Compound & Symmetry & System & Method & Result \\
\hline
ordered Hg0.5Cd0.5 & P6/mmm, #191 & - & r2SCAN+rVV10 & width of the hyperbolic range of photon energy 0.20 eV; chroma C* 5; lightness L* 91; redness a* -5; yellowness b* -2; least plasma energy over polarisations 6.95 eV \\
Pb2(BO3)(IO3) & P3, #143 & - & r2SCAN+rVV10 & volume 17.8 Å³/atom \\
KBa2Bi3O9 & P-3m1, #164 & - & r²SCAN & least plasma energy over polarisations 3.56 eV; share of sunlight that a flat surface absorbs 50 %; plasmonic quality −ε1/ε2 at 633 nm 0.00; reflectance at 633 nm 1 %; transmittance of daylight through a film 10 nm thick 90 %; contrast of the reflectance between polarisations at 633 nm 1 points \\
Na4Ag2Se3 & Immm, #71 & temperature: 300 & PET-MAD, anharmonic (SCPH), static frequency at 300 K, on a structure that the potential relaxed and DFT didn't & static frequency of the lowest optical mode at Γ at 300 K by SCPH in a learned potential -32 cm⁻¹ \\